r²SCAN+U run on K2Mn(SeO3)2 [R-3m] finished: average Bader volume per K atom = 18.6 Å^3, average Bader volume per Mn atom = 10.2 Å^3, average Bader volume per Se atom = 14.5 Å^3, average Bader volume per O atom = 15.6 Å^3
r²SCAN run on RhCoTiGe [F-43m, No. 216] finished: average Bader volume per Ti atom = 9.2 Å^3, average Bader volume per Co atom = 12.3 Å^3, average Bader volume per Rh atom = 17.6 Å^3, average Bader volume per Ge atom = 14.6 Å^3
r²SCAN run on PdTbSb [P6_3/mmc, No. 194] finished: average Bader volume per Tb atom = 17.7 Å^3, average Bader volume per Pd atom = 22.7 Å^3, average Bader volume per Sb atom = 28.2 Å^3
r²SCAN+rVV10 run on C12H14Cl2N2Sn [P2_1/c, No. 14] finished: average Bader volume per N atom = 13.9 Å^3, average Bader volume per H atom = 6.1 Å^3, average Bader volume per Sn atom = 13.9 Å^3, average Bader volume per C atom = 11.2 Å^3, average Bader volume per Cl atom = 32.5 Å^3
r²SCAN+U run on CrYF5 [P2_1/c, No. 14] finished: average Bader volume per Y atom = 12.6 Å^3, average Bader volume per Cr atom = 13.1 Å^3, average Bader volume per F atom = 17.5 Å^3
r²SCAN+rVV10 run on Bi2AlY5 [Pnma, No. 62] finished: average Bader volume per Y atom = 20.6 Å^3, average Bader volume per Al atom = 39.3 Å^3, average Bader volume per Bi atom = 43.6 Å^3
r²SCAN run on Ru3FeSi2 [P4/mmm, No. 123] finished: average Bader volume per Fe atom = 10.1 Å^3, average Bader volume per Ru atom = 15.5 Å^3, average Bader volume per Si atom = 9.6 Å^3
r²SCAN run on CoNa2S2 [Ibam, No. 72] finished: average Bader volume per Na atom = 9.8 Å^3, average Bader volume per Co atom = 12.3 Å^3, average Bader volume per S atom = 34.6 Å^3
r²SCAN run on Ni3Zn2Ge [Cmmm] finished: average Bader volume per Ni atom = 11.7 Å^3, average Bader volume per Zn atom = 11.3 Å^3, average Bader volume per Ge atom = 13.0 Å^3
r²SCAN run on Co2MoNb3 [Fmm2, No. 42] finished: average Bader volume per Nb atom = 15.0 Å^3, average Bader volume per Mo atom = 17.4 Å^3, average Bader volume per Co atom = 13.7 Å^3
r²SCAN run on ZnCuFe [Pbcm, No. 57] finished: average Bader volume per Fe atom = 12.2 Å^3, average Bader volume per Cu atom = 12.2 Å^3, average Bader volume per Zn atom = 12.3 Å^3
r²SCAN+rVV10 run on C12H16AuNS [P-1] finished: average Bader volume per N atom = 16.4 Å^3, average Bader volume per H atom = 6.6 Å^3, average Bader volume per Au atom = 30.0 Å^3, average Bader volume per C atom = 9.8 Å^3, average Bader volume per S atom = 25.9 Å^3
r²SCAN run on L21 AlCrRu2 finished: average Bader volume per Ru atom = 18.9 Å^3, average Bader volume per Cr atom = 9.5 Å^3, average Bader volume per Al atom = 5.1 Å^3
r²SCAN run on PtPd2Cr [I-4m2, No. 119] finished: average Bader volume per Cr atom = 10.2 Å^3, average Bader volume per Pd atom = 15.3 Å^3, average Bader volume per Pt atom = 18.1 Å^3
r²SCAN run on Pt12Y2Si7 [P-3, No. 147] finished: average Bader volume per Y atom = 14.1 Å^3, average Bader volume per Pt atom = 19.9 Å^3, average Bader volume per Si atom = 9.4 Å^3
r²SCAN+U run on beta-lithium iron phosphate finished: average Bader volume per Li atom = 3.2 Å^3, average Bader volume per Fe atom = 9.5 Å^3, average Bader volume per P atom = 2.8 Å^3, average Bader volume per O atom = 13.9 Å^3